Computed values

We ran r2SCAN+U on CrSmTeO6 (P-31c, No. 163) and found that its average chromium spin moment with its induced spin polarisation included is 3 Bohr magnetons.
We ran r2SCAN+U on CoNi2Li3O6 (C2/m, No. 12) and found that its average nickel spin moment with its induced spin polarisation included is 1 Bohr magnetons.
When MoK2F6 (P-3m1, No. 164) is calculated with r2SCAN+U, the average molybdenum spin moment with its induced spin polarisation included is 2 Bohr magnetons.
We ran r2SCAN+U on nickel(II) selenate (Cmcm, No. 63) and found that its average nickel spin moment with its induced spin polarisation included is 2 Bohr magnetons.
We ran r2SCAN+U+rVV10 on TcCuBr6 (C2/m, No. 12) and found that its average copper spin moment with its induced spin polarisation included is 0.90 Bohr magnetons and its average technetium spin moment with its induced spin polarisation included is 2.9 Bohr magnetons.
We ran r2SCAN+U on MnVP2O10H2 (P-1, No. 2) and found that its average manganese spin moment with its induced spin polarisation included is 3 Bohr magnetons and its average vanadium spin moment with its induced spin polarisation included is 1 Bohr magnetons.
When InCo2Mg2 (P4/mbm, No. 127) is calculated with r2SCAN, the average cobalt spin moment with its induced spin polarisation included is 1.2 Bohr magnetons.
When Ra2MnTaO6 (I4/mmm) is calculated with r2SCAN+U, the average manganese spin moment with its induced spin polarisation included is 4 Bohr magnetons.
We ran r2SCAN on TaFeMg2O6 (P21/m, No. 11) and found that its average iron spin moment with its induced spin polarisation included is 4.88 Bohr magnetons.
We ran r2SCAN+U on FeNb2O6 (P42/mnm) and found that its average iron spin moment with its induced spin polarisation included is 4 Bohr magnetons.
When MnLaSrO4 (I4mm, No. 107) is calculated with r2SCAN, the average manganese spin moment with its induced spin polarisation included is 3.98 Bohr magnetons.
When Cu2K2RbCl7 (I4/mmm, No. 139) is calculated with r2SCAN, the average copper spin moment with its induced spin polarisation included is 0.65 Bohr magnetons.
When CsCrSe2O8 (P-3, No. 147) is calculated with r2SCAN, the average chromium spin moment with its induced spin polarisation included is 3 Bohr magnetons.
We ran r2SCAN on ScCo2Ga3 (Cmcm) (remark: With all its spins parallel, the crystal lies 4.7 meV per spin above this order in r2SCAN, which is far less than in the model. So its spins don't follow the model, and none of these values can be relied on) and found that its average cobalt spin moment with its induced spin polarisation included is 0.47 Bohr magnetons.
We ran r2SCAN on RhMnTa2 (P4/mmm, No. 123) and found that its average manganese spin moment with its induced spin polarisation included is 2.6 Bohr magnetons.
We ran r2SCAN+U on TaTiCrO6 (P-31c, No. 163) and found that its average chromium spin moment with its induced spin polarisation included is 3 Bohr magnetons.
When TcTlCsCl6 (P-31c, No. 163) is calculated with r2SCAN+rVV10, the average technetium spin moment with its induced spin polarisation included is 3 Bohr magnetons.
When Cr3Na3GeO8 (R-3m, No. 166) is calculated with r2SCAN+U, the average chromium spin moment with its induced spin polarisation included is 3 Bohr magnetons.
We ran r2SCAN on RhGdSr3O6 (R-3c, No. 167) and found that its average gadolinium spin moment with its induced spin polarisation included is 7 Bohr magnetons.
When TiFeLi2O4 (Cc, No. 9) is calculated with r2SCAN, the average iron spin moment with its induced spin polarisation included is 3.88 Bohr magnetons.
When GaMnLiF6 (P-31c, No. 163) is calculated with r2SCAN+U, the average manganese spin moment with its induced spin polarisation included is 5 Bohr magnetons.
We ran r2SCAN+U on IrNiBaO6 (P312, No. 149) and found that its average iridium spin moment with its induced spin polarisation included is 3 Bohr magnetons.
When C8H4MnO4 (P2/c, No. 13) is calculated with r2SCAN+rVV10, the average manganese spin moment with its induced spin polarisation included is 5 Bohr magnetons.
We ran r2SCAN on IrNdBa2O6 (Fm-3m, No. 225) and found that its average iridium spin moment with its induced spin polarisation included is 1.98 Bohr magnetons.